Calculated properties

| Crystal | System | Functional | Remark | Offset of the highest occupied level from that of the polar Pca2_1 phase, aligned at the anions [eV] | CBM position referenced to the CBM of the polar Pca21 phase, using anion alignment [eV] |
|---|---|---|---|---|---|
| monoclinic (P21/c) HfO2 with Al on 3.12% of the cation sites, Y on 3.12% of the cation sites and compensating vacancies on 1.56% of the O sites | stress-free, one quasi-random Hf30AlYO63 cell | HSE06 on r2SCAN+rVV10 geometries | not checked against measurements | 0.00 | 0.14 |
| monoclinic Hf0.5Zr0.5O2, space group P21/c, with Sr on 3.12% and W on 3.12% of cation sites | fully relaxed Hf15Zr15SrWO64 supercell, one special quasi-random structure | HSE06 on r2SCAN+rVV10 geometries | not checked against measurements | -0.02 | -0.17 |
| monoclinic ZrO2, space group P21/c, with Sr on 3.12% and Ta on 6.25% of cation sites | fully relaxed Zr29Ta2SrO64 supercell, one special quasi-random structure | HSE06 on r2SCAN+rVV10 geometries | not checked against measurements | -0.03 | -0.11 |
| non-polar orthorhombic HfO2 (space group Pbcn) co-doped with 3.12 cat.% Mg and 6.25 cat.% Nb | fully relaxed Hf29Nb2MgO64 supercell, one special quasi-random structure | HSE06 on r2SCAN+rVV10 geometries | not checked against measurements | -0.30 | 0.19 |
| monoclinic ZrO2:(N,H) (P21/c, N on 3.12% and H on 3.12% of anion sites) | σ = 0, Zr32O60N2H2 supercell | HSE06 on r2SCAN+rVV10 geometries | not checked against measurements | -0.08 | -0.16 |
| antipolar orthorhombic (Pbca) ZrO2 with Al on 6.25% of the cation sites and Cl on 3.12% of the anion sites | stress-free, one quasi-random Zr30Al2O62Cl2 cell | HSE06 on r2SCAN+rVV10 geometries | not checked against measurements | 0.11 | -0.15 |